Simulation summary

* reaction Rh(CH3C(O)CC(CH3)O)(acac)* → Rh(acac)* + CH3C(O)CC(CH3)O* on Al/Rh-terminated RhAl(110), acac: acetylacetonate: harmonic transition-state theory on rev-vdW-DF2 (remark: this method missed its lab check on barriers; the barrier may be too low, as DFT didn't follow the whole path) log10(k1/s⁻¹), forward step, T = 200 °C 7.8, log10(k1/s⁻¹), forward step, T = 300 °C 8.8, log10(k1/s⁻¹), forward step, T = 400 °C 9.5, log₁₀(k_−1/s⁻¹), reverse step, per site with θ = 1 for each reacting adsorbate, T = 300 °C 5.5